Simulation summary

CaCuAs (I41md), (110) slab, 5.8 Å film | r²SCAN | conduction band minimum below the vacuum level 3.26 eV
Rb2CdF2Cl2 (I4/mmm), (100) slab, 4.6 Å film | LDA | conduction band minimum below the vacuum level 2.48 eV
Sr2ZnPAs (Cmc21), (110) surface, 8.2 Å film | HISS | conduction band minimum below the vacuum level 1.66 eV
ordered In0.8Ga0.2P0.8As0.2 (I-4m2), (100) slab, 8.2 Å film | PBEsol | conduction band minimum below the vacuum level 4.01 eV
Cd2HgTe3 (Pmn21), (100) slab, 4.6 Å film | GAM | conduction band minimum below the vacuum level 3.50 eV
Cd3ZnS3Te (Cm), (010) surface, 4.1 Å film | r²SCAN | conduction band minimum below the vacuum level 3.37 eV
ordered In0.5Ga0.5P0.75As0.25 (Cm), (010) slab, 10.1 Å film | r²SCAN | conduction band minimum below the vacuum level 3.79 eV
BaAlSiF (P4/nmm), (100) slab, 8.4 Å film | PBEsol | conduction band minimum below the vacuum level 3.40 eV
lithium metasilicate (Cmc21), (110) slab, 4.7 Å film | r²SCAN | conduction band minimum below the vacuum level 1.39 eV
CoFCl (P21/m), sheet, 1 layer | sX-LDA | conduction band minimum below the vacuum level 2.52 eV
Ag2CdGeSeTe3 (Cm), (010) slab, 8.8 Å film | HSE06 | conduction band minimum below the vacuum level 4.32 eV
ordered ZnS0.2Se0.4Te0.4 (Cm), (010) slab, 8.2 Å film | SOGGA | conduction band minimum below the vacuum level 3.62 eV
In3Ga2As5 (C2), (100) surface, 18.7 Å film | r2SCAN+D3(BJ) | conduction band minimum below the vacuum level 3.59 eV
tetragonal sodium thioantimonate, (100) slab, 10.6 Å film | r2SCAN+D3(BJ)-ATM | conduction band minimum below the vacuum level 3.88 eV
NiTaO4 (I41md), (110) slab, 11.6 Å film | SOGGA | conduction band minimum below the vacuum level 6.90 eV
PdSeI2 (P-1), (100) slab, 12.3 Å film | LDA | conduction band minimum below the vacuum level 5.41 eV